Simulation summary

## NiSi(010) (clean surface, Pnma indexing, b = shortest axis), surface Ni atom (bonded to 4 Si, and to Cl of the adsorbate; 0.1 Å above the adsorbate-free surface's top heavy atom) beside reacted SiCl4 (split into Cl3Si (on Ni and Si) and Cl (on Si)), areal coverage of 0.89 per square nanometer
PBEsol ΔSCF on r²SCAN+rVV10 geometries results
remark: its lab check passed, but had no case like this; the thin slab distorts; the surface is metastable, as it has a lower form; other products may be lower
E_B(Ni 2p3/2) − E_B(substrate Ni 2p3/2): -0.86 eV